First-principles data

tetragonal ScCu2Si2 [I4/mmm, tetragonal], spin-orbit: if heavy | DFT-r2SCAN | r2SCAN resistivity of a square wire of width 8 nm at room temperature, including any spin-orbit correction: 33.7 μΩ-cm
cubic Co3Al3Si4 [Im-3m, cubic] | DFT-r2SCAN | r2SCAN resistivity of a square wire of width 8 nm at room temperature, including any spin-orbit correction: 56.6 μΩ-cm | r2SCAN Drude scattering time τ of electrons at room temperature, including any SOC correction: 13.8 fs | phonon-limited resistivity at 77 K from the Ziman formula (r2SCAN, including any spin-orbit correction): 3.44 μΩ-cm | r²SCAN intraband plasma frequency with spin-orbit coupling correction, if any: 3.41 eV | phonon-limited temperature coefficient of resistivity α (300 K): 0.397 % per K | ρ_max/ρ_min over directions (r2SCAN, SOC-corrected where applicable): 1.00
orthorhombic CoNiP4 [P2_12_12, orthorhombic], spin-orbit: if heavy | DFT-r2SCAN | r2SCAN resistivity of a square wire of width 8 nm at room temperature, including any spin-orbit correction: 67.4 μΩ-cm
trigonal SrC3Br [P-3m1, trigonal], spin-orbit: if heavy | DFT-r2SCAN | r2SCAN resistivity of a square wire of width 8 nm at room temperature, including any spin-orbit correction: 21.5 μΩ-cm
Ga3Al4 [R-3m], spin-orbit: if heavy | DFT-r2SCAN | r2SCAN resistivity of a square wire of width 8 nm at room temperature, including any spin-orbit correction: 12.6 μΩ-cm
orthorhombic Sc2GaSi [Amm2, orthorhombic], spin-orbit: if heavy | DFT-r2SCAN | r2SCAN resistivity of a square wire of width 8 nm at room temperature, including any spin-orbit correction: 18.9 μΩ-cm
cubic Ni2ZnAl [Fm-3m, cubic], spin-orbit: if heavy | DFT-r2SCAN | r2SCAN resistivity of a square wire of width 8 nm at room temperature, including any spin-orbit correction: 15.8 μΩ-cm
Zr2AlN MAX phase, spin-orbit: if heavy | DFT-r2SCAN | r2SCAN resistivity of a square wire of width 8 nm at room temperature, including any spin-orbit correction: 37.4 μΩ-cm